DFT-HSE06 predicts that Li3TaS4 (P-43m) has a formation energy of -1.29 eV per atom.

DFT-HSE06 gives ordered Ga1.5Al0.5P0.5As0.5Bi (Pmm2) (remark: doubtful: it includes the strain energy of another functional's geometry) an energy of mixing from Ga3AlPAs3 and Ga3AlPBi3 in the Pmm2 structure of 54.79 meV/atom.

DFT-r2SCAN predicts that Sn4PbSeTe4 (Cm) has an electron effective mass of 0.14 electron masses.

rVV10 gives HfZrSnSe6 (R3) a lowest optical phonon at the zone centre (negative if imaginary) of 37.45 cm⁻¹.